Computed values

α-cristobalite SiO2(101) with 4.9 single silanols per nm², band of the O-H stretch of hydrogen-bonded OH bonded to Hf and Si (one mode per cell) at the reacting site before the step O-HfBr3* + H2O → O-HfBr2(OH)* + HBr (earlier: HfBr4 binds at O-H and loses Br as HBr), 1.6 nm² cell / GGA-PBEsol (remark: not checked against measurements) / infrared intensity (per cell, field normal to the surface) 2.6 km/mol